[DFT-PBE] LiTiO₃ in P4mm: volume = 11.9 Å3/atom
[WC] ZrNbO4 in P-4m2 (remark: doubtful: it includes the strain energy of another functional's geometry): formation energy per atom = -3.01 eV atom⁻¹
[PW91] Ag₂TaNbO₆ in R3: hole conductivity effective mass (directional harmonic mean) = 1.838 mₑ
[DFT-PBEsol] MnFe₂ in C2/m, [001] axis strained uniaxially by -1.2%: unit cell dimension a = 7.733 Å, lattice parameter b = 3.478 Å, unit cell dimension c = 2.432 Å, theoretical density = 8.851 g cm⁻³, average nearest-neighbor distance = 2.421 Å, shortest Mn–X distance (X in the first shell) = 2.432 Å